monoclinic HfO$_{2}$, As-for-Hf substitution (As$_{\mathrm{Hf}}$), q = +1 by r2SCAN + T-matrix (remark: not checked against measurements; the defect's scattering is probably a little low; a charged defect's resonance can depend on the cell's size; the host's anharmonic force constants fit less well than usual) => lowest resonant phonon-scattering frequency, sharp or broad, from the scattering phase shifts 4.4 THz
GaN, Se-for-N substitution (Se$_{\mathrm{N}}$), q = +1 by r2SCAN + T-matrix (remark: not checked against measurements; the defect's scattering is probably a little low; a charged defect's resonance can depend on the cell's size) => lowest resonant phonon-scattering frequency, sharp or broad, from the scattering phase shifts 3.4 THz
beta-Si$_{3}$N$_{4}$, H-for-N substitution (H$_{\mathrm{N}}$), H_N on the 2c site (3-fold axis), q = -2, relaxed to H_i beside V_N by r2SCAN + T-matrix (remark: not checked against measurements; the defect's scattering is probably a little low; a charged defect's resonance can depend on the cell's size; this method makes the pure crystal's conductivity far too high) => lowest resonant phonon-scattering frequency, sharp or broad, from the scattering phase shifts 7.2 THz
ZnInGaO$_{4}$ (space group R3m), Gd-for-Zn substitution (Gd$_{\mathrm{Zn}}$), modeled as ordered, charge state q = +1 by PBEsol (partly with r2SCAN force constants) + T-matrix (remark: not checked against measurements; the defect's scattering is probably a little low; a charged defect's resonance can depend on the cell's size; the real, disordered material conducts heat much less well) => lowest resonant phonon-scattering frequency, sharp or broad, from the scattering phase shifts 2.1 THz
C (space group Fd$\bar{3}$m), Zr substitutional (Zr$_{\mathrm{C}}$), uncharged by r2SCAN + T-matrix (remark: not checked against measurements) => lowest resonant phonon-scattering frequency, sharp or broad, from the scattering phase shifts 5.0 THz
zinc-blende InAs (space group F-43m), interstitial F, charge -1 by PBEsol (partly with r2SCAN force constants) + T-matrix (remark: not checked against measurements; the defect's scattering is probably a little low; a charged defect's resonance can depend on the cell's size; the host's gap nearly or wholly closes in this functional) => lowest resonant phonon-scattering frequency, sharp or broad, from the scattering phase shifts 1.4 THz
rutile GeO$_{2}$, Sn-for-Ge substitution (Sn$_{\mathrm{Ge}}$), uncharged by r2SCAN + T-matrix (remark: not checked against measurements) => lowest resonant phonon-scattering frequency, sharp or broad, from the scattering phase shifts 4.3 THz
InN, C-for-In substitution (C$_{\mathrm{In}}$), q = +1, with off-site relaxation of the carbon atom by PBEsol (partly with r2SCAN force constants) + T-matrix (remark: not checked against measurements; the defect's scattering is probably a little low; a charged defect's resonance can depend on the cell's size; from a small supercell, whose images affect the defect strongly; the host's gap nearly or wholly closes in this functional) => lowest resonant phonon-scattering frequency, sharp or broad, from the scattering phase shifts 1.5 THz
4H-SiC, Mg-for-C substitution (Mg$_{\mathrm{C}}$), Mg_C(k) center in the 4H lattice, relaxed off-site configuration, q = +2, spin state 2S = 2 by PBEsol (partly with r2SCAN force constants) + T-matrix (remark: not checked against measurements; the defect's scattering is probably a little low; a charged defect's resonance can depend on the cell's size; leaves out scattering by the defect's spin or reorientation; from a small supercell, whose images affect the defect strongly) => lowest resonant phonon-scattering frequency, sharp or broad, from the scattering phase shifts 3.0 THz
bixbyite In2O3 (space group Ia-3), Sc on In's site, C2-symmetric In site, charge +2 by HSE06 (partly with r2SCAN force constants) + T-matrix (remark: not checked against measurements; the defect's scattering is probably a little low; a charged defect's resonance can depend on the cell's size) => lowest resonant phonon-scattering frequency, sharp or broad, from the scattering phase shifts 4.6 THz
AlN, P in an interstitial position (P$_{\mathrm{i}}$), q = -1 by HSE06 (partly with r2SCAN force constants) + T-matrix (remark: not checked against measurements; the defect's scattering is probably a little low; a charged defect's resonance can depend on the cell's size) => lowest resonant phonon-scattering frequency, sharp or broad, from the scattering phase shifts 2.9 THz
Si, Se substitutional (Se$_{\mathrm{Si}}$), net charge: +1, unpaired electrons: 1 by HSE06 (partly with r2SCAN force constants) + T-matrix (remark: not checked against measurements; leaves out scattering by the defect's spin or reorientation; from a small supercell, whose images affect the defect strongly) => lowest resonant phonon-scattering frequency, sharp or broad, from the scattering phase shifts 3.2 THz